{"formula": "ruthenium tetraoxide", "sg": "#121", "xc": "LDA", "calculated smallest direct gap [eV]": 2.284}
{"formula": "Zn5S2Se2Te", "sg": "#119", "xc": "HSE", "calculated smallest direct gap [eV]": 2.094}
{"formula": "HgZn3S2Se2", "sg": "#38", "xc": "evGW0@PBEsol", "calculated smallest direct gap [eV]": 1.436}
{"formula": "Ga5P4Sb", "sg": "R3m", "case": "at 1.5 GPa", "xc": "HSE", "calculated smallest direct gap [eV]": 0.672}
{"formula": "Y2Sc2GaN5", "sg": "Immm", "case": "on the lattice of Y2Sc2InN5", "xc": "r²SCAN", "calculated smallest direct gap [eV]": 1.206}
{"formula": "bct elemental silicon", "sg": "#139", "xc": "r²SCAN0", "calculated smallest direct gap [eV]": 1.748, "measured": "Si (Fd-3m): smallest direct gap = 3.4 eV (298 K, at Γ)"}
{"formula": "CsAuS", "sg": "#63", "xc": "GW (G₀W₀@r²SCAN)", "calculated smallest direct gap [eV]": 3.297}
{"formula": "ordered ZnSe0.25Te0.75", "sg": "#25", "xc": "DD-RSH-CAM+SOC", "calculated smallest direct gap [eV]": 2.123}